Simulation summary

crystal & symmetry & functional & energy of formation [eV per atom] \\
\hline
Co2GeZr & Fm-3m & r2SCAN & -0.4 \\